Computed values

- Hf2PtSe6 (space group R-3): rev-vdW-DF2 volume 24.0 Å³ per atom